Calculated properties

According to GGA-PBEsol, Al2SbAs (space group F-43m) has a mean atomic volume of 26.0 Å³/atom.